Calculated properties

According to r2SCAN+rVV10, glassy SiO$_{2}$-K$_{2}$O-CaO (molar ratio 67:11.7:21.2) (remark: a learned potential made the glass; the cells have voids) has a harmonic phonon specific heat at 500 K of 0.909 J/(g K) and a harmonic phonon specific heat at 600 K of 0.956 J/(g K).
According to r2SCAN+rVV10, glassy Ge$_{45}$Se$_{29}$Te$_{15}$Sb$_{11}$ (remark: a learned potential made the glass) has a harmonic phonon specific heat at 500 K of 0.279 J/(g K) and a harmonic phonon specific heat at 600 K of 0.280 J/(g K).
According to r2SCAN+rVV10, amorphous La72Sr28 oxide (remark: a learned potential made the glass) has a harmonic phonon specific heat at 100 K of 0.189 J/(g K), a harmonic phonon specific heat at 150 K of 0.260 J/(g K), a harmonic phonon specific heat at 200 K of 0.305 J/(g K), a harmonic phonon specific heat at 250 K of 0.333 J/(g K), a harmonic phonon specific heat at 300 K of 0.351 J/(g K) and a harmonic phonon specific heat at 400 K of 0.371 J/(g K).
At the r2SCAN+rVV10 level, glassy Ta$_{2}$O$_{5}$-TiO$_{2}$-SiO$_{2}$ (molar ratio 63.9:27.9:8.2) (remark: a learned potential made the glass) shows a harmonic phonon specific heat at 100 K of 0.139 J/(g K), a harmonic phonon specific heat at 150 K of 0.206 J/(g K), a harmonic phonon specific heat at 200 K of 0.257 J/(g K), a harmonic phonon specific heat at 250 K of 0.297 J/(g K), a harmonic phonon specific heat at 300 K of 0.327 J/(g K) and a harmonic phonon specific heat at 400 K of 0.367 J/(g K).
According to r2SCAN+rVV10, glassy S$_{58}$As$_{27}$In$_{15}$ (remark: a learned potential made the glass) has a harmonic phonon specific heat at 500 K of 0.430 J/(g K) and a harmonic phonon specific heat at 600 K of 0.435 J/(g K).
According to r2SCAN+rVV10, glassy SiO$_{2}$-Al$_{2}$O$_{3}$-TiO$_{2}$ (molar ratio 71.1:11.1:17.8) (remark: a learned potential made the glass) has a harmonic phonon specific heat at 500 K of 0.945 J/(g K) and a harmonic phonon specific heat at 600 K of 1.00 J/(g K).
According to r2SCAN+rVV10, glassy HfO$_{2}$-WO$_{3}$-GeO$_{2}$-TiO$_{2}$ (molar ratio 53:28:12:7) (remark: a learned potential made the glass; the cells have voids) has a harmonic phonon specific heat at 100 K of 0.135 J/(g K), a harmonic phonon specific heat at 150 K of 0.197 J/(g K), a harmonic phonon specific heat at 200 K of 0.245 J/(g K), a harmonic phonon specific heat at 250 K of 0.282 J/(g K), a harmonic phonon specific heat at 300 K of 0.309 J/(g K) and a harmonic phonon specific heat at 400 K of 0.347 J/(g K).
At the r2SCAN+rVV10 level, glassy Ge$_{29}$Se$_{29}$Te$_{23}$Sb$_{19}$ (remark: a learned potential made the glass) shows a harmonic phonon specific heat at 100 K of 0.197 J/(g K), a harmonic phonon specific heat at 150 K of 0.226 J/(g K), a harmonic phonon specific heat at 200 K of 0.239 J/(g K), a harmonic phonon specific heat at 250 K of 0.245 J/(g K), a harmonic phonon specific heat at 300 K of 0.249 J/(g K) and a harmonic phonon specific heat at 400 K of 0.253 J/(g K).
At the r2SCAN+rVV10 level, glassy Hf$_{0.67}$Y$_{0.33}$O$_{1.16}$N$_{0.45}$ (remark: a learned potential made the glass) shows a harmonic phonon specific heat at 500 K of 0.337 J/(g K) and a harmonic phonon specific heat at 600 K of 0.348 J/(g K).
According to r2SCAN+rVV10, glassy HfO$_{2}$-Y$_{2}$O$_{3}$ (molar ratio 70.1:29.9) (remark: a learned potential made the glass) has a harmonic phonon specific heat at 100 K of 0.139 J/(g K), a harmonic phonon specific heat at 150 K of 0.208 J/(g K), a harmonic phonon specific heat at 200 K of 0.260 J/(g K), a harmonic phonon specific heat at 250 K of 0.298 J/(g K), a harmonic phonon specific heat at 300 K of 0.325 J/(g K) and a harmonic phonon specific heat at 400 K of 0.359 J/(g K).
According to r2SCAN+rVV10, amorphous Hf59Ge22Ta19 oxide (remark: a learned potential made the glass) has a harmonic phonon specific heat at 500 K of 0.359 J/(g K) and a harmonic phonon specific heat at 600 K of 0.372 J/(g K).
According to r2SCAN+rVV10, glassy SiO$_{2}$-B$_{2}$O$_{3}$-Al$_{2}$O$_{3}$ (molar ratio 62.1:22.1:15.9) (remark: a learned potential made the glass; the cells have voids) has a harmonic phonon specific heat at 500 K of 1.04 J/(g K) and a harmonic phonon specific heat at 600 K of 1.12 J/(g K).
At the r2SCAN level, melt-quenched amorphous Fe$_{50}$Co$_{31}$B$_{13}$C$_{6}$ (remark: a learned potential made the glass) shows a harmonic phonon specific heat at 100 K of 0.232 J/(g K), a harmonic phonon specific heat at 150 K of 0.329 J/(g K), a harmonic phonon specific heat at 200 K of 0.387 J/(g K), a harmonic phonon specific heat at 250 K of 0.423 J/(g K), a harmonic phonon specific heat at 300 K of 0.447 J/(g K) and a harmonic phonon specific heat at 400 K of 0.474 J/(g K).
According to r2SCAN+rVV10, glassy TiO$_{2}$-HfO$_{2}$-Lu$_{2}$O$_{3}$ (molar ratio 66.7:25.8:7.5) (remark: a learned potential made the glass) has a harmonic phonon specific heat at 500 K of 0.506 J/(g K) and a harmonic phonon specific heat at 600 K of 0.525 J/(g K).
According to r2SCAN+rVV10, glassy Te$_{75}$Se$_{20}$Ge$_{5}$ (remark: a learned potential made the glass) has a harmonic phonon specific heat at 500 K of 0.214 J/(g K) and a harmonic phonon specific heat at 600 K of 0.215 J/(g K).
According to r2SCAN+rVV10, glassy In$_{2}$O$_{3}$-SiO$_{2}$-ZnO (molar ratio 47.1:29.4:23.5) (remark: a learned potential made the glass) has a harmonic phonon specific heat at 100 K of 0.185 J/(g K), a harmonic phonon specific heat at 150 K of 0.267 J/(g K), a harmonic phonon specific heat at 200 K of 0.330 J/(g K), a harmonic phonon specific heat at 250 K of 0.377 J/(g K), a harmonic phonon specific heat at 300 K of 0.412 J/(g K) and a harmonic phonon specific heat at 400 K of 0.459 J/(g K).
At the r2SCAN level, melt-quenched amorphous Co$_{60}$P$_{25}$Zr$_{15}$ (remark: a learned potential made the glass) shows a harmonic phonon specific heat at 100 K of 0.221 J/(g K), a harmonic phonon specific heat at 150 K of 0.304 J/(g K), a harmonic phonon specific heat at 200 K of 0.350 J/(g K), a harmonic phonon specific heat at 250 K of 0.378 J/(g K), a harmonic phonon specific heat at 300 K of 0.394 J/(g K) and a harmonic phonon specific heat at 400 K of 0.413 J/(g K).
At the r2SCAN level, melt-quenched amorphous Ca$_{54}$B$_{24}$Si$_{15}$Zr$_{7}$ (remark: a learned potential made the glass) shows a harmonic phonon specific heat at 500 K of 0.672 J/(g K) and a harmonic phonon specific heat at 600 K of 0.684 J/(g K).
According to r2SCAN+rVV10, glassy SiO$_{2}$-B$_{2}$O$_{3}$-Al$_{2}$O$_{3}$ (molar ratio 80.2:11.4:8.4) (remark: a learned potential made the glass; the cells have voids) has a harmonic phonon specific heat at 500 K of 1.01 J/(g K) and a harmonic phonon specific heat at 600 K of 1.08 J/(g K).
At the r2SCAN+rVV10 level, glassy H$_{27}$N$_{9}$Si$_{64}$ (ρ = 2.093 g/cm³) (remark: a learned potential made the glass) shows a harmonic phonon specific heat at 100 K of 0.306 J/(g K), a harmonic phonon specific heat at 150 K of 0.481 J/(g K), a harmonic phonon specific heat at 200 K of 0.625 J/(g K), a harmonic phonon specific heat at 250 K of 0.738 J/(g K), a harmonic phonon specific heat at 300 K of 0.823 J/(g K) and a harmonic phonon specific heat at 400 K of 0.940 J/(g K).
According to r2SCAN, melt-quenched amorphous Co$_{55}$Fe$_{25}$B$_{10}$Ti$_{10}$ (remark: a learned potential made the glass) has a harmonic phonon specific heat at 500 K of 0.458 J/(g K) and a harmonic phonon specific heat at 600 K of 0.464 J/(g K).
According to r2SCAN+rVV10, glassy SiO$_{2}$-BaO (molar ratio 60:40) (remark: a learned potential made the glass) has a harmonic phonon specific heat at 100 K of 0.216 J/(g K), a harmonic phonon specific heat at 150 K of 0.297 J/(g K), a harmonic phonon specific heat at 200 K of 0.361 J/(g K), a harmonic phonon specific heat at 250 K of 0.412 J/(g K), a harmonic phonon specific heat at 300 K of 0.454 J/(g K) and a harmonic phonon specific heat at 400 K of 0.516 J/(g K).
At the r2SCAN+rVV10 level, amorphous Si50Se50 (remark: a learned potential made the glass) shows a harmonic phonon specific heat at 100 K of 0.234 J/(g K), a harmonic phonon specific heat at 150 K of 0.305 J/(g K), a harmonic phonon specific heat at 200 K of 0.353 J/(g K), a harmonic phonon specific heat at 250 K of 0.384 J/(g K), a harmonic phonon specific heat at 300 K of 0.405 J/(g K) and a harmonic phonon specific heat at 400 K of 0.429 J/(g K).
According to r2SCAN+rVV10, glassy SiO$_{2}$-GeO$_{2}$ (molar ratio 69:31) (remark: a learned potential made the glass) has a harmonic phonon specific heat at 100 K of 0.241 J/(g K), a harmonic phonon specific heat at 150 K of 0.367 J/(g K), a harmonic phonon specific heat at 200 K of 0.471 J/(g K), a harmonic phonon specific heat at 250 K of 0.557 J/(g K), a harmonic phonon specific heat at 300 K of 0.629 J/(g K) and a harmonic phonon specific heat at 400 K of 0.738 J/(g K).